H diffusion along the [1-100] symmetric tilt boundary with a (11-24) boundary plane in hcp Ru by PBEsol (remark: the same calculation in r2SCAN missed its lab check) => segregation energy from its most stable site in bulk Ru (negative if bound) -0.40 eV